Calculated properties

gas-phase ion-pair formation e⁻ + Ir(allyl)(CO) → Ir(allyl)⁻ + CO⁺ + e⁻
functional: r2SCAN-D4//ωB97X-D3(BJ)
remark: not checked against measurements
minimum energy thermochemically required for the reaction at 0 K: 15.92 eV

an extra Mg atom in organosilicate glass (SiCOH) with CH2 as a quarter of its bridges, Fermi level at mid-gap
functional: r2SCAN
remark: not checked against measurements; the glass is a bond-switching model; no lower charge was tried
energetically favored charge state: 0.00 e

NiSi in Pnma, He interstitial migration, via kick-out of Si by He, at the rate-limiting saddle point for 3D diffusion, He coordinated by 2 Ni and 1 Si, host Si off-lattice
functional: r2SCAN
minimum He-Ni distance: 1.77 Å
minimum He-Si distance: 2.09 Å
He–vacancy distance (vacancy on the nearest ideal Si site): 1.29 Å
jump length of He: 2.06 Å

amorphous Ga-Zn oxide (Ga:Zn = 1:2), Zn atom (bonded to 4 O; 2.70 Å from the defect) at interstitial H (charge -1; as a hydroxyl; nearest metals Zn at 2.5 Å, Zn at 2.7 Å, Zn at 2.8 Å, Ga at 2.9 Å and Ga at 3.0 Å)
functional: r2SCAN
remark: such values missed their lab check; a learned potential made the glass; it may ionize in a larger cell; metals trap two of the electrons, and in HSE06 such forms are almost never as stable as charge +1
QCC C_Q for Zn-67: 13.6 MHz
EFG asymmetry parameter η: 0.57

the gas-phase dissociative electron attachment e⁻ + PhCF3 → Ph + CF3⁻, parent molecule: trifluoromethylbenzene
functional: PBE0-D3(BJ)//ωB97X-D3(BJ)
remark: not checked against measurements
minimum energy thermochemically required for the reaction at 0 K: 3.04 eV

amorphous fluorinated silicon oxide (SiOF) with 7 at.% fluorine (simulation cell Si₃₆F₈O₆₈), one NO molecule, transition state at a single cell's bottleneck: centre to nearest atom of the empty glass 2.41 Å, ring composition 8 Si and 8 O, shortest guest–glass separation N···O 2.66 Å
functional: r2SCAN+rVV10
remark: the glass is a bond-switching model; the search can miss sites where the gas takes an electron or reacts
highest harmonic normal-mode frequency of the gas species with the glass network fixed: 1950 cm^-1
ω_harm of the guest (2nd highest mode, fixed host): 220 cm^-1
ω_harm of the guest (3rd highest mode, fixed host): 210 cm^-1
harmonic wavenumber ν̃ of the 4th highest guest mode in a rigid glass matrix: 130 cm^-1
harmonic wavenumber ν̃ of the 5th highest guest mode in a rigid glass matrix: 100 cm^-1

solid Ru(C6H5O)(C5H5) (C6H5O has SMILES [O-]C=C1C=CC=C1), molecular crystal, space group P212121, 4 formula units per primitive cell, hypothetical packing copied from the Fe analogue
functional: rev-vdW-DF2
remark: this method missed its lab check on differences between like compounds; this functional's sublimation energies depend on the pseudopotentials
static sublimation energy without vibrational contributions: 102.7 kJ mol⁻¹
latent heat of sublimation at 298 K: 96.2 kJ mol⁻¹
cohesive energy of the crystal relative to unrelaxed molecules: 104.8 kJ mol⁻¹
conformational energy change from the in-crystal to the relaxed gas-phase geometry: -2.1 kJ mol⁻¹

r-TiO₂ (rutile phase), (110) film clamped to the lattice of IrO2, space group Cmm2, the ideal rutile cell's axes a ≤ b, single domain at 0 K and fixed strain
functional: PBEsol
remark: the same calculation in r2SCAN+rVV10 missed its lab check; the cell is polar, so this may be a frozen ferroelectric's response; undoped rutile TiO2 comes out much too soft
mean static dielectric constant ε0: 63.4
out-of-plane static dielectric constant: 83.0
static dielectric tensor component εaa: 74.4
b-axis static dielectric constant: 74.4
static dielectric constant along c: 41.3

an interstitial O2 molecule in amorphous InGaZnO4 of low density (5.24 g/cm³), Fermi level at the conduction band minimum, against O2 gas
functional: HSE06
remark: a learned potential made the glass; not checked against measurements, and a related check on crystals missed; without dispersion
SD of E_f over sites next to voids (q = 0): 0.12 eV
SD of E_f over sites next to voids (q = -1): 0.30 eV
SD of E_f over sites next to voids (q = -2): 0.39 eV

MoP in P-6m2, freestanding 3.98 nm thick membrane with (0001) surface orientation, made, 25 atomic layers thick, Mo-terminated top and bottom, current in the [11-20] direction at 300 K
functional: r2SCAN
remark: not checked against measurements
ballistic conductance per width G/W at -0.2 eV relative to the Fermi level: 28.7 G₀/nm
ballistic conductance per width G/W at -0.1 eV relative to the Fermi level: 29.7 G₀/nm
ballistic conductance per width G/W at +0.1 eV relative to the Fermi level: 27.9 G₀/nm
ballistic conductance per width G/W at +0.2 eV relative to the Fermi level: 27.4 G₀/nm

TiN in Fm-3m, in compression along [100], other stresses relaxed
functional: r2SCAN
remark: past the first instability in r2SCAN
lowest elastic wave modulus when strained 14% in compression: 44.7 GPa
lowest elastic wave modulus when strained 16% in compression: -2.2 GPa
lowest elastic wave modulus when strained 18% in compression: -54.2 GPa
lowest elastic wave modulus when strained 28% in compression: -342.3 GPa

OH-terminated amorphous HfO₂ (6.7 OH nm⁻²), full inhibitor layer of diethyl sulfide (bound by Et2S → Et2S*), 1.19 nm² periodic slab, molecular surface concentration 2.5 nm⁻²
functional: optB88-vdW//r2SCAN+rVV10
remark: r2SCAN+rVV10 missed its lab check on layers' densities and losses; one patch of a glass that a learned potential made; this layer may not form
mean ΔE_rxn per molecule: -0.99 eV
reaction energy for reinstating the most weakly bound molecule in the layer: -0.91 eV

amorphous In-Ga-Zn oxide (In:Ga:Zn = 4:1:1), H atom (neighbours Zn at 1.70 Å (which has 4 O); nearest O at 2.25 and 2.33 Å) with the most spin in its sphere at interstitial H (charge 0; as H on metal; nearest metals Zn at 1.7 Å, In at 2.5 Å, In at 2.7 Å, Zn at 2.9 Å and In at 3.1 Å)
functional: LAK on r2SCAN geometries
remark: a learned potential made the glass; the structure isn't a minimum in HSE06; this form is never the stable one in HSE06
isotropic part of the ¹H hyperfine tensor: 904 MHz
¹H hyperfine coupling tensor principal component (smallest in magnitude): 903 MHz
A_mid(¹H) (hyperfine principal value of intermediate magnitude): 903 MHz
¹H hyperfine interaction along the principal axis of strongest coupling: 905 MHz

an adlayer of cod on Al-terminated θ-CuAl2(001), 1.46 nm² cell, cod: 1,5-cyclooctadiene
functional: rev-vdW-DF2
remark: lies above a mixture of thinner and denser layers in rev-vdW-DF2
work function at a coverage of 1.4 per nm²: 4.08 eV
Δq_Bader per adsorbate (mean, negative for electron gain) at 1.4 nm⁻²: -1.33 e
work function at a coverage of 2.1 per nm²: 4.10 eV
Δq_Bader per adsorbate (mean, negative for electron gain) at 2.1 nm⁻²: -1.34 e

*Nb(CH₃)Cl → *NbCl + *CH₃ on the Si-terminated (10-12) facet of NbSi₂
functional: harmonic transition-state theory on RPBE//rev-vdW-DF2
log10(kf/s⁻¹) at 200 °C: 7.9
log10(kf/s⁻¹) at 300 °C: 8.9
log10(kf/s⁻¹) at 400 °C: 9.5
lg(k_rev/s⁻¹) at 300 °C, site-normalised, unit coverages: 3.4

fluorinated α-Al₂O₃(0001) with 15.3×10¹⁴ F/cm², reaction Al(NMe2)* + F* + Ga(NMe2)3(g) → Al(NMe2)2* + GaF(NMe2)2(g) at a top Al atom (originally bonded to 3 O and 3 F), 1.37 nm² surface cell
functional: rev-vdW-DF2//r2SCAN+rVV10
remark: not checked against measurements; a state may be metastable
ΔE_rxn for the ligand-uptake step: 1.58 eV